r2SCAN+U predicts that Nd4Cu5O11 [C2/m, No. 12] has a heat of formation of -2.2 eV atom⁻¹.

PBEsol+DMFT at 600 K with a fixed double counting, paramagnetic gives Ti6Mn9Ga2Si [P6322] (double counting: fixed, bands: pbesol, kelvin: 600) a PM-state E_gap (DMFT) of 0.0 eV, a mass renormalisation factor within DMFT of 1.45, a Sommerfeld coefficient γ per formula unit from DMFT of 51.4 mJ/(mol K²), a maximum persistent local magnetic moment along one axis in the paramagnetic state (DMFT) of 0.47 μ_B and a maximum instantaneous local moment along a single axis (DMFT) of 2.02 μ_B.

r²SCAN predicts that Na2CoAlO4 [P2/m, No. 10] has a heat of formation of -2.2 eV atom⁻¹.

r²SCAN gives Er4MgMn [F-43m, No. 216] an incompressibility of 46 GPa.